Simulation summary

[r2SCAN shifted to the HSE06 gap] CoIrNb2Sn2 [Pm, monoclinic]: RI (long-wavelength limit) = 4.33, clamped-ion dielectric permittivity ε(∞) = 18.8, RI at 589 nm = 6.16, long-wavelength birefringence = 0.027, birefringence value (Δn) at λ = 589 nm = 0.092, direct absorption onset at α = 1 μm⁻¹ = 1.80 eV
[r2SCAN] BaPm2F8 [C2/m]: formation energy per atom = -4.39 eV per atom
[r2SCAN] B2HoNi2 [C2/c, monoclinic]: C11 = 326 GPa, C12 = 124 GPa, C13 = 97.9 GPa, C22 = 214 GPa, C23 = 160 GPa, C33 = 301 GPa
[r2SCAN+rVV10 shifted to the HSE06 gap] TlPbI2Br [Cmcm]: refractive index for 589 nm light polarised parallel to the a-axis = 2.71, refractive index at 589 nm for light polarized along b = 2.63, refractive index at 589 nm for light polarized along c = 2.48
[r2SCAN] CoPd2 [I4/mmm, tetragonal]: mean Bader basin volume V_Bader of Co = 10.7 Å3, mean Bader basin volume V_Bader of Pd = 15.3 Å3
[r2SCAN] V5Mo [P-3m1]: unscreened free-carrier plasma energy ħω_p = 4.32 eV, minimum Drude plasma frequency over polarization directions = 4.13 eV, lowest bulk plasmon energy = 10.42 eV, solar absorptance at zero transmittance = 36 %, luminous transmittance T_lum for a 10 nm thin film = 17 %, width of the photon-energy range with hyperbolic dispersion = 0.00 eV
[r2SCAN+rVV10] KCuZrTe2S [Cmcm]: DOS at the Fermi level = 0.030 per eV per atom
[r2SCAN+rVV10] AlCa3Na3Sb4 [P63mc, hexagonal]: dNN(Al–Sb) = 2.65 Å, dNN(Na–Sb) = 3.00 Å, dNN(Ca–Sb) = 3.23 Å
[r2SCAN] La2Pd3SnZn4 [P-4m2, tetragonal]: main component Vzz of the EFG tensor at La = 3.75 ×10²¹ V/m², La quadrupolar asymmetry parameter ηQ = 0.25, La NQCC (absolute value) = 18.7 MHz, highest-frequency La NQR line = 3.98 MHz, main component Vzz of the EFG tensor at Sn = -11.3 ×10²¹ V/m², Sn quadrupolar asymmetry parameter ηQ = 0.00
[r2SCAN] BaCoN3 [Cmcm, orthorhombic]: mean Bader basin volume V_Bader of Ba = 24.2 Å3, mean Bader basin volume V_Bader of Co = 10.6 Å3, mean Bader basin volume V_Bader of N = 13.3 Å3
[r2SCAN] LaNi5P3 [Cmcm, orthorhombic]: number of 5d electrons per lanthanum atom in filled states = 2.3, lanthanum 5d band centre (filled states only, Fermi level at zero) = -3.35 eV, number of 4f electrons per lanthanum atom in filled states = 0.2, lanthanum 4f band centre (filled states only, Fermi level at zero) = -2.16 eV, number of 3d electrons per nickel atom in filled states = 8.9, nickel 3d band centre (filled states only, Fermi level at zero) = -2.44 eV
[r2SCAN] BaCa19 [P4/mmm]: mean Bader basin volume V_Bader of Ba = 42.8 Å3, mean Bader basin volume V_Bader of Ca = 44.2 Å3
[r2SCAN+rVV10] GdCBr [C2/m]: C46 = 0.2 GPa
[r2SCAN+rVV10] CaGa2Sb2 [P63/mmc, hexagonal]: C11 = 98.7 GPa, C12 = 31.4 GPa, C13 = 28.0 GPa, C33 = 84.2 GPa, C44 = 31.8 GPa
[r2SCAN+rVV10] Cs2Gd2Bi2S [I4/mmm]: imaginary part of the dielectric constant due to interband transitions at 0.5 eV = 1.1, imaginary part of the dielectric constant due to interband transitions at 0.75 eV = 1.4, imaginary part of the dielectric constant due to interband transitions at 1 eV = 2.4, imaginary part of the dielectric constant due to interband transitions at 1.25 eV = 4.8, imaginary part of the dielectric constant due to interband transitions at 1.5 eV = 5.7, imaginary part of the dielectric constant due to interband transitions at 2 eV = 5.2
[r2SCAN] Al2Pd2Pt3 [C2/m, monoclinic]: C_abs/V of a small sphere in water (400–700 nm) = 18 μm²/μm³, C_abs/V of a small sphere in water (700–1350 nm) = 5.0 μm²/μm³
[r2SCAN+rVV10] I2O6Pd [Pbca, orthorhombic]: electron effective mass along a = 1.4 m_e, electron effective mass along b = 1.5 m_e, electron effective mass me* along the c direction = 9.2 m_e
[r2SCAN] Pd2Pt5Sc [I4/mmm, tetragonal]: theoretical electronic band gap = 0.00 eV
[r2SCAN] GaLi4O6Sb [C2, monoclinic]: mean Bader basin volume V_Bader of Li = 3.0 Å3, mean Bader basin volume V_Bader of Ga = 6.9 Å3, mean Bader basin volume V_Bader of Sb = 8.7 Å3, mean Bader basin volume V_Bader of O = 13.7 Å3
[r2SCAN+U] Cs11LiMn4O16 [I-42m, tetragonal]: dNN(Mn–O) = 1.69 Å, dNN(Li–O) = 2.05 Å, dNN(Cs–O) = 2.87 Å
[r2SCAN] Hf5Sc2Zr4 [C2/m, monoclinic]: plasma energy = 3.20 eV, root-mean-square Fermi velocity = 2.49 ×10⁵ m/s, λ × ρ0 = 13.1 ×10⁻¹⁶ Ω m², minimum unscreened plasma frequency = 3.14 eV, plasma frequency along the direction where it is highest = 3.32 eV, ρ0λ along the best axis = 12.6 ×10⁻¹⁶ Ω m²
[r2SCAN] LaMg2GeSi [I4mm]: C_abs/V of a small sphere in water (400–700 nm) = 15 μm²/μm³, C_abs/V of a small sphere in water (700–1350 nm) = 5.5 μm²/μm³
[r2SCAN+rVV10] Ba6F3N2P [C2/m, monoclinic]: mean Bader basin volume V_Bader of Ba = 27.3 Å3, mean Bader basin volume V_Bader of P = 37.6 Å3, mean Bader basin volume V_Bader of N = 20.6 Å3, mean Bader basin volume V_Bader of F = 17.0 Å3
[r2SCAN] IrNiTa2 [I4/mmm, tetragonal]: plasma energy = 6.30 eV, root-mean-square Fermi velocity = 6.00 ×10⁵ m/s, λ × ρ0 = 7.87 ×10⁻¹⁶ Ω m², minimum unscreened plasma frequency = 6.25 eV, plasma frequency along the direction where it is highest = 6.39 eV, ρ0λ along the best axis = 7.52 ×10⁻¹⁶ Ω m²